Calculated properties

According to HSE06, a neutral In vacancy (next to 2 S and 2 Se) in CuIn5S4Se4 (P-42m) (28-atom cell) (remark: doubtful) has a calculated largest gap near EF of 0.559 eV. In experiments on CuIn5S4Se4 (phase not stated), the band gap is 1.3 eV (film, spray-pyrolysed). At the HSE06 level, In2Al5Sb7 (Imm2) shows a calculated largest gap near EF of 1.527 eV and a calculated electronic gap between occupied and empty levels of 1.527 eV.